Simulation summary

DFT-PBEsol run on GaNbTa2N (Cmc21, no. 36) finished: formation energy = -0.76 eV per atom
r²SCAN+D3(BJ)-ATM run on RhIr5 (Amm2, no. 38), Pd_Rh, substituted fraction x = 1/6 finished: density of states within about 0.4 eV of the Fermi level = 1.220 states/eV per atom